When La8Co2Ru (C2/m) is calculated with r2SCAN meta-GGA, the density of electronic states at ε_F is 0.83 per eV per atom.
When YZrO3 (C2) is calculated with r2SCAN meta-GGA, the G is 80.7 GPa, the elastic modulus is 209 GPa, the transverse contraction ratio is 0.29, the crystal density is 5.48 g/cm³, the B is 168 GPa and the universal anisotropy factor A_U is 0.02.
When EuNa3Nb2O12Ti2 (P1) is calculated with r2SCAN meta-GGA, the Nb 4d PDOS per atom integrated over occupied states is 2.5, the niobium 4d band centre (filled states only, valence band top at zero) is -3.69 eV, the O 2p PDOS per atom integrated over occupied states is 4.9 and the oxygen 2p band centre (filled states only, valence band top at zero) is -2.19 eV.
When GeO6Te2 (C2/c) is calculated with r²SCAN shifted to the HSE06 gap, the threshold energy for direct absorption of 1 per micrometer is 4.89 eV, the calculated E_onset − E_g is 0.14 eV, the threshold energy for direct absorption of 10 per micrometer is 5.11 eV, the absorption coefficient at 589 nm from direct transitions is 0.00 per μm and the ideal solar cell efficiency η (thickness L = 0.5 μm, direct absorption) is 0.0 %.